DFT results

With HSE06 on r²SCAN+rVV10 geometries, we obtain for a 6-layer stack of WS2 in AbA BcB AbA BcB CaC BcB stacking (sites lettered from the bottom, anions in capitals) (remark: not checked against measurements) an E$_v$(Γ) vs. top-surface vacuum level of -5.507 eV, a fraction of the VBM state localized on layer 1 from the bottom of 2 %, a fraction of the VBM state localized on layer 2 from the bottom of 9 %, a fraction of the VBM state localized on layer 3 from the bottom of 20 %, a fraction of the VBM state localized on layer 4 from the bottom of 33 % and a fraction of the VBM state localized on layer 5 from the bottom of 30 %.
With HSE06-D3(BJ)//r²SCAN+rVV10 with a ωB97M-V cluster correction, we obtain for the reaction C3H7* → H* + C3H6(g) (β-hydride elimination; the group's β H atom goes to the Ge atom that bore the alkyl) at the two atoms of one dimer (Ge-C3H7 and Ge-H) on otherwise H-covered Ge(001)-2×1 (2.56 nm² cell) (remark: not checked against measurements) an activation energy E$_a$ of 3.54 eV and a reverse reaction barrier relative to the adsorbed product state of 2.36 eV.
Calculations on gaseous MgPh (name: phenylmagnesium) with ωB97M-V//ωB97X-D3(BJ) (remark: not checked against measurements) yield an adiabatic ionization energy (AIE) of 6.52 eV.
With r²SCAN-D4//rev-vdW-DF2, we obtain for solid Al(C9H16NO2)3 (C9H16NO2 has SMILES CCOCCN=C(C)C=C(C)[O-]) (molecular crystal, space group P21/c, 4 formula units per primitive cell, hypothetical packing copied from the Ga analogue) (remark: the same calculation in rev-vdW-DF2 missed its lab check on differences between like compounds) a static sublimation energy without vibrational contributions of 150.8 kJ/mol, a sublimation enthalpy at 298 K from the static energy with a −2RT correction of 145.8 kJ/mol and a D4 contribution to ΔE$_{sub}$ (static) of 104.4 kJ/mol.
Calculations on the reaction Ga(NMe2)* + Cl* + HNMe2(g) → Ga(NMe2)2* + HCl(g) at a top Ga atom (originally bonded to 3 N and 2 Cl) on GaN(0001), with three Cl for every four top Ga atoms (1.05 nm² cell) with ωB97M-V//r²SCAN+rVV10 (remark: not checked against measurements; a state may be metastable; the polar slab has an unscreened field) yield a reaction energy of ligand uptake of 2.17 eV.
Calculations on MoOF$_4$ on CO-precovered Mo(110) (10.7 CO/nm²) (1.12 nm² cell) with RPBE//rev-vdW-DF2 (remark: the same calculation in rev-vdW-DF2 missed its lab check on clean surfaces; a ligand has nearly left the adsorbed molecule; it may split as it lands; it binds differently on the clean surface) yield an adsorption energy difference from the bare surface (positive if weaker) of 3.06 eV.
Calculations on the (Ga$_{\mathrm{Al}}$–V$_{\mathrm{O}}$) defect complex in alpha-aluminum(III) oxide (charge +1, spin 1/2, about C1 symmetry, nucleus: O with 3 Al at 1.86 to 1.97 Å and 1 Ga at 1.90 Å, 1.9 Å from the atom with the most spin) with HSE06 hybrid DFT (remark: this charge is never the stable one; the sign means little, as η is near 1) yield an e²qQ/h for ¹⁷O of 2.71 MHz and an asymmetry parameter η of 0.95.
Calculations on cleavage through a sheet of C on N sites in the (100) plane of TiN in Fm-3m (2.79 C per nm² or 1 per 4 primitive cells of the plane, neutral cell, cut between atomic planes 2.12 Å apart, with Ti and N outermost on both sides) with r²SCAN+rVV10 on r²SCAN geometries (remark: not checked against measurements) yield a relaxed ΔW$_{sep}$ per C atom (bulk-to-surface E$_{seg}$, negative if embrittling) of 0.15 eV, a relaxed (W$_{sep}$ − W$_{sep}$,pure)/W$_{sep}$,pure of 1.9 % and an energy per unit cross-sectional area to cleave into two relaxed surfaces of 3.65 J/m^2.